{"compound": "dinickel silicide(100) slab", "space_group": "Pnma", "system": "outer planes as cut: Ni/Ni/Ni/Si at depths of 0.0/0.4/1.1/1.3 Å, axes: 5.0 × 3.7 × 7.0 Å", "method": "optB88-vdW//rev-vdW-DF2", "remark": "not checked against measurements", "γ_surf (at mid-range chemical potentials) [J/m^2]": 2.0}
{"compound": "bare TiN(100)", "system": "reaction [C2H3O2]* + Mo(C6H6)2 → [C2H3O2]Mo(C6H6)* + C6H6 at a full inhibitor layer of acetic acid (bound by AcOH → C2H3O2* + ½ H2; 5.6 per nm²), less one molecule per cell,, 1.78 nm² cell, gas at 10 Pa", "method": "transition-state theory on rev-vdW-DF2//r2SCAN+rVV10", "remark": "not checked against measurements; a structure isn't fully relaxed; from a constrained structure, not a true saddle; its electronic state is in doubt; with estimated vibrations", "log10(net TOF / s⁻¹) at 150 °C, without competing reactions": -32.7, "log10(net TOF / s⁻¹) at 250 °C, without competing reactions": -26.4, "log10(net TOF / s⁻¹) at 350 °C, without competing reactions": -22.1}
{"compound": "Σ65 (11 3 0)[001] symmetric tilt grain boundary in bcc Ta", "method": "DFT-r2SCAN", "d_min(Ta-Ta) [Å]": 2.63}
{"compound": "α-cristobalite SiO2(101) surface with a single-silanol density of 4.9 nm⁻²", "system": "reaction O-Hf(NEtMe)3* + Me2NNH2 → O-Hf(NEtMe)2(NHNMe2)* + HNEtMe (co-reactant's ligand exchange; following O-H* + Hf(NEtMe)4 → O-Hf(NEtMe)3* + HNEtMe; the grafted Hf is bonded to one O and one OH of the surface), A = 1.63 nm² per surface cell", "method": "rev-vdW-DF2//r2SCAN+rVV10", "remark": "r2SCAN+rVV10 missed its lab check on barriers; a higher saddle may lie on the way; a lower path may exist", "forward reaction barrier from the adsorbed state [eV]": 1.35, "E_TS − E(separated reactants) [eV]": 0.36, "reverse barrier height with respect to the products in their adsorbed state [eV]": 0.53}
{"compound": "gaseous 1-dimethylamino-2-methyl-2-propanol (Hdmamp)", "system": "C atom (bonded to 2 H, N and C), isolated molecular species", "method": "r2SCAN ΔSCF on r2SCAN+rVV10 geometries", "vacuum-referenced C 1s core-level binding energy calibrated against one experimental peak [eV]": 291.03, "E_B(C 1s) − E_B(C 1s of C bonded to 4 H in gas-phase CH4) [eV]": 0.19, "C 1s CLS in the initial-state approximation, relative to C bonded to 4 H in an isolated CH4 molecule [eV]": 1.19, "screening term in ΔE_B(C 1s) relative to C bound to 4 H in CH4(g) [eV]": -1.00}
{"compound": "the reaction Mo(NH2)I* → Mo(NH2)* + I* on Mo/N-terminated β-Mo2N(001)", "method": "rev-vdW-DF2", "remark": "this method puts whole depositions too far uphill; the program warned about an electronic state", "reaction energy relative to isolated adsorbed species, without coadsorbate interactions [eV]": 0.13}
{"compound": "[PtCl2(OH)(H2O)]⁻(aq)", "system": "singlet with a square-planar ligand arrangement", "method": "ωB97M-V/SMD//B3LYP-D4 with no outer waters", "Pt–Cl Wiberg BO": 0.45, "Pt–OH Wiberg bond index": 0.56, "Wiberg bond order between Pt and coordinated water": 0.27}
{"compound": "step TaBr5* + Si* → TaBr4* + SiBr* on TaSi2(10-12) with Si termination", "method": "harmonic transition-state theory on optB88-vdW//rev-vdW-DF2", "remark": "the same calculation in rev-vdW-DF2 missed its lab check on barriers; the barrier may be far too high, as the path may not begin at the reactant's lowest pose", "log10 of the forward rate coefficient in s⁻¹ per surface site at 200 °C, for unit coverages of the reactants": 1.6, "log10 of the forward rate coefficient in s⁻¹ per surface site at 300 °C, for unit coverages of the reactants": 3.6, "log10 of the forward rate coefficient in s⁻¹ per surface site at 400 °C, for unit coverages of the reactants": 4.9, "log10 of the site-normalized backward rate constant in s⁻¹ at unit coverages, 300 °C": -2.3}
{"compound": "bare W(110) against amorphous Si3N4 having 4.3 NH2 and 4.3 NH sites per nm²", "system": "initial uptake of MoCl5 after the inhibitor 1-hexene (100 Pa; a full layer wherever it stays), precursor pressure at the surface 10 Pa", "method": "transition-state theory on rev-vdW-DF2//r2SCAN+rVV10 (no better than guessing on published processes)", "remark": "this method missed its lab check on sticking probabilities; first steps on ideal surfaces, not a film's selectivity; one patch of a glass that a learned potential made; the slab has a lower form; this approach missed its lab check on selectivity; uptake on Si3N4 may be too high; uptake on W(110) is rough", "log10 of the relative uptake rate on W(110) versus Si3N4 at 250 °C": 0.0, "log10 of the relative uptake rate on W(110) versus Si3N4 at 400 °C": 0.5}
{"compound": "gas-phase reaction SiH3(NHEt) → SiH4 + HN=CHMe", "method": "transition-state theory on r2SCAN-D4//PBE0-D3(BJ)", "remark": "not checked against measurements", "log10(k∞/s⁻¹) at 200 °C": -19.8, "log10(k∞/s⁻¹) at 300 °C": -14.1, "log10(k∞/s⁻¹) at 400 °C": -10.1}
{"compound": "clean Co(0001)", "system": "reaction C4H9S* → C4H9* + S* at a full inhibitor layer of butanethiol (bound by BuSH → C4H9S* + ½ H2; 6.1 per nm²), A = 1.47 nm² per cell", "method": "rev-vdW-DF2//r2SCAN+rVV10", "remark": "r2SCAN+rVV10 missed its lab check on layers' densities and losses; other bonds change too", "energy barrier [eV]": 0.92}
{"compound": "polar Pca2₁ phase of HfO2 with 6.25 cat.% La and 6.25 cat.% Ta", "system": "mechanically free, single Hf28La2Ta2O64 SQS, monodomain, long axis as 1, polarization as 3, sign of P taken from the fluorite reference", "method": "DFT-PBEsol", "remark": "not checked against measurements", "piezoelectric coefficient d33 [pm/V]": -2.6, "piezoelectric coefficient d31 [pm/V]": -3.5, "piezoelectric coefficient d32 [pm/V]": -1.4, "piezoelectric coefficient d15 [pm/V]": -2.8, "piezoelectric coefficient d24 [pm/V]": 8.3, "thin-film piezoelectric coefficient d33,f along c, substrate-clamped [pm/V]": -4.15}
{"compound": "single Sn atom on suspended graphene with a hexavacancy (one C6 ring missing) whose 6 rim atoms are each saturated with one F", "method": "RPBE on r2SCAN+rVV10 geometries", "remark": "not checked against measurements; a trap on the path costs more to leave; the highest hop lies on one face, not in the crossing", "energy barrier for passing through the monolayer from the landing site [eV]": 0.64}
{"compound": "amorphous gallium-zinc oxide (5:1 Ga:Zn)", "system": "Ga atom (bonded to 4 O; 3.85 Å from the defect) at an O vacancy holding one H (charge +1; as H on metal; the missing O was bonded to 3 Ga; nearest metals Ga at 1.8 Å, Ga at 2.2 Å, Ga at 2.4 Å, Ga at 3.3 Å and Ga at 3.5 Å)", "method": "LAK on r2SCAN geometries", "remark": "such values missed their lab check; a learned potential made the glass", "⁷¹Ga C_Q [MHz]": 22.2}
{"compound": "coherent epitaxial Ru film on Ni(110)", "system": "3 atomic layers thick", "method": "r2SCAN+rVV10", "E_vac − E_F [eV]": 4.80, "closest film–substrate contact to Ni, first film layer [Å]": 2.54, "net atomic charge from Bader analysis, per first-layer atom [e]": -0.01, "abs(μ_spin) per atom (Hirshfeld, top layer) [μ_B]": 0.07, "d-band center (ε_d) of the topmost layer relative to E_F [eV]": -1.69}
{"compound": "HfO2 (polar orthorhombic Pca2₁) doped with Ca on 3.12% of the cation sublattice and charge-balanced by vacancies on 1.56% of O sites", "system": "zero stress, single Hf31CaO63 SQS, lowest-energy unconstrained switching path found, 32 f.u. reversed", "method": "DFT-r2SCAN", "remark": "not checked against measurements", "ferroelectric switching barrier [meV per formula unit]": 60.3}
{"compound": "atomic Cl adsorbed on Al-terminated θ-CuAl2(001) precovered with 15.7 Al per nm²", "system": "1.46 nm² cell", "method": "optB88-vdW//rev-vdW-DF2", "remark": "the same calculation in rev-vdW-DF2 missed its lab check on clean surfaces; the surface itself rearranges", "adsorption energy ΔE_ads (exothermic negative) [eV]": -3.88, "coverage-induced change in adsorption energy from the clean surface (positive if weaker) [eV]": 0.06}
{"compound": "carborundum", "space_group": "P63mc", "system": "Ga substituting for Si at the (0001) single Shockley-type stacking fault, (3,1) in Zhdanov notation,, 4H polytype, Zhdanov stacking sequence running towards the silicon face, in the -1 charge state", "method": "PBEsol on rescaled r2SCAN geometries (VASP)", "remark": "not checked against measurements; uncertain by about 0.005 eV from the potential step across the fault", "segregation energy (on the site nearest the fault plane, negative if bound, from the bulk's hexagonal site, from the side of the polar fault on which the guest's energy is lower) [eV]": 0.018, "segregation energy (on the lowest site near the fault, negative if bound, from the bulk's hexagonal site, from the side of the polar fault on which the guest's energy is lower) [eV]": -0.060}
{"compound": "otherwise H-terminated Si(110)", "system": "reaction SiH2CH3* + H* → SiH2* + CH4(g) (elimination from an adsorbed fragment; the group's CH3 leaves with the other site's H) at two bonded surface atoms (Ge-SiH2CH3 and Ge-H), in-plane supercell area of 1.25 nm²", "method": "rev-vdW-DF2//r2SCAN+rVV10", "remark": "not checked against measurements; the path's product lies well above the lowest", "ΔE_rxn (to separated products) [eV]": 1.47, "reaction energy (to the adsorbed products, before desorption) [eV]": 1.35, "volatile by-product desorption energy [eV]": 0.13}
{"compound": "F atom loss from gaseous CFClBr2 to form CClBr2", "method": "ωB97M-V//ωB97X-D3(BJ)", "remark": "not checked against measurements", "bond dissociation energy at 0 K [eV]": 4.50}
{"compound": "gas-phase dissociative ionization e⁻ + WO(OMe)2 → WO(OMe) + OCH3⁺ (rearranged) + 2 e⁻", "method": "r2SCAN-D4//ωB97X-D3(BJ)", "remark": "not checked against measurements", "thermodynamic energy threshold E_thr at 0 K [eV]": 12.12}
{"compound": "a-InGaZnO4 (low density, 4.75 g/cc)", "system": "O atom (bonded to 2 In and 1 Ga at 1.88 to 2.11 Å), undefected host, quenched structure no. 7", "method": "r2SCAN with semicore states", "remark": "such values missed their lab check; a learned potential made the glass", "¹⁷O NMR quadrupolar coupling parameter C_Q [MHz]": 5.31}
{"compound": "COH adsorbed on Si-terminated t-MoSi2(112)", "method": "rev-vdW-DF2", "net atoms-in-molecules (AIM) charge of the adsorbate [e]": -1.50, "Δφ on adsorption at 1.24 nm² per adsorbate [eV]": -0.02, "highest harmonic wavenumber of the adsorbate [1/cm]": 3585}
{"compound": "wurtzite AlN with Ga on 33.3% of the cation sites", "system": "stress-free, one quasi-random Al32Ga16N48 cell, single domain", "method": "r2SCAN+rVV10", "remark": "not checked against measurements", "piezoelectric modulus e33 [C m⁻²]": 1.20, "piezoelectric modulus e31 [C m⁻²]": -0.54, "piezoelectric modulus e15 [C m⁻²]": -0.33, "e31,f [C m⁻²]": -0.84}
{"compound": "the reaction CH3C(N)NH2* → CH3C(N)NH* + H* on Al/Co-terminated CoAl(110)", "method": "optB88-vdW//rev-vdW-DF2", "remark": "the same calculation in rev-vdW-DF2 missed its lab check", "transition-state energy relative to the adsorbed reactant [eV]": 1.00}
{"compound": "N-incorporated SiO2 on the polar surfaces of 4H-SiC", "system": "Si atom (bonded to 4 O at 1.59 to 1.65 Å; 1.7 Å into the amorphous SiO2 from the interface at the C face (000-1) of 4H-SiC) in a stack", "method": "HSE06 ΔSCF", "remark": "atoms' shifts narrowly missed their lab check; one small model of the interface; the frozen core made Si's shifts 12% too large in test molecules; includes this model's interface dipole", "Si 2p CLS vs. mean BE inside 4H-SiC [eV]": 2.47}
{"compound": "bixbyite diindium trioxide", "space_group": "Ia-3", "system": "S_O center, charge +3, spin 1/2, about C1 symmetry, nucleus: In with 5 O at 2.07 to 2.25 Å and 1 S at 2.63 Å, 2.63 Å from the atom with the most spin", "method": "DD-PBE0 on HSE06 geometries", "remark": "this charge is never the stable one; the isotropic part lacks core polarization", "isotropic part of the ¹¹⁵In hyperfine interaction [MHz]": -91.4, "axial hyperfine parameter b for indium-115 (with A∥ = a + 2b) [MHz]": 2.90}
{"compound": "pair of neutral Mo and Os atoms in vacuum", "system": "lowest-energy state found, with respect to the isolated atoms", "method": "scalar-relativistic PBE0", "remark": "not checked against measurements; lacks spin-orbit coupling, which matters here", "interatomic potential energy U(r) at r = 1.8 Å [eV]": -1.348, "interatomic potential energy U(r) at r = 2 Å [eV]": -2.675}
{"compound": "Ca5Ge3", "space_group": "I4/mcm", "system": "DFT-r2SCAN optimised crystal structure", "method": "r2SCAN + Boltzmann transport with a constant mean free path", "remark": "not checked against measurements; the structure isn't fully relaxed; its Fermi surface is small, so slight doping could change this greatly", "three-axis-averaged transverse orbital Δρ/ρ(0) at Bℓ = 100 T nm (ℓ the mean free path) [%]": 2.5, "three-axis-averaged transverse orbital Δρ/ρ(0) at Bℓ = 1000 T nm (ℓ the mean free path) [%]": 120, "longitudinal orbital MR (three-axis average, field × mean free path = 100 T nm) [%]": 0.58, "longitudinal orbital MR (three-axis average, field × mean free path = 1000 T nm) [%]": 7.0}
{"compound": "ZrCl4 adsorbed on bare Ru(0001)", "system": "coverage 0.99 per nm², intact", "method": "r2SCAN+rVV10", "d_min(Cl_ads-Ru_surf) [Å]": 2.53, "d_min(Zr_ads-Ru_surf) [Å]": 2.36, "largest change in Zr–Cl bond distance upon adsorption [Å]": 0.251}
{"compound": "Si3N4 in non-crystalline form", "system": "reaction Si-N + NH3 → Si-NH2 + H-N of one molecule with one Si-N bond, representative scissile bond of 1.74 Å, attacked Si center 4-fold coordinated by N, departing N 3-fold by Si, angled 118° and 124° from that bond", "method": "r2SCAN+rVV10", "remark": "a learned potential made the glass; other bonds change too; the attacked bond doesn't fully break", "zero-point vibrational energy correction to the reaction energy (isolated molecule and bare glass as reactants) [eV]": 0.17}
{"compound": "amorphous In-Ga-Zn oxide (In:Ga:Zn = 5:1:3)", "system": "O atom (bonded to 4 In at 2.08 to 2.31 Å) (the higher in coupling of 2 such), defect-free, quenched sample 3", "method": "DFT-r2SCAN", "remark": "such values missed their lab check; a learned potential made the glass", "¹⁷O NMR quadrupolar coupling parameter C_Q [MHz]": 3.01, "asymmetry parameter of the nuclear quadrupole interaction": 0.10}